DFT results

Ge4SSe2Te in Cm; DFT-r2SCAN (remark: doubtful: it includes the strain energy of another functional's geometry); total energy with respect to the Pm configuration with 44% unlike-atom pairs 0.112 meV atom⁻¹